At the WC level, LiSrP (P4/nmm) shows a calculated electronic band gap of 0.81 eV. According to HSE, Ba2SH2 (P-3m1) has a calculated electronic band gap of 3.01 eV. At the HSE level, CaRhCoP2 (I-4m2) (+3% shear strain between [110] and [001]) shows a calculated electronic band gap of 0.00 eV. At the mTASK level, dibarium germanate (Ba2GeO4) (I4/mmm) (on the lattice of Ba2SnO4) shows a calculated electronic band gap of 3.79 eV. At the mTASK level, Pb5S4Se (R3m) (on the lattice of Hg5S4Se) shows a calculated electronic band gap of 0.80 eV. At the DFT-LDA level, Ag2In2Sb (P-3m1) shows a calculated electronic band gap of 0.00 eV. At the GAM level, ZrNi2Si2 (I4/mmm) (-1.5% biaxial strain in the (110) plane) shows a calculated electronic band gap of 0.00 eV. According to HSE, LuMo5 (P4/mmm) (+1% uniaxial strain along [100], other dimensions held) has a calculated electronic band gap of 0.00 eV.